DFT results

At the harmonic transition-state theory on optB88-vdW//rev-vdW-DF2 level, the reaction Ni(EtCp)2* → Ni(EtCp)* + (EtCp)* on Ni/Si-terminated NiSi(111) precovered with 2.6 N(CH3)2 per nm² (1.54 nm² cell) (remark: the same calculation in rev-vdW-DF2 missed its lab check on clean surfaces' barriers; a lower path may have been missed; any barrier to entering the layer is left out; only an estimate, as no saddle converged; may be too fast, as any rise to the separated fragments isn't counted) shows a log10 of the reactive sticking coefficient at 300 °C, neglecting site blocking by the layer of -4.7.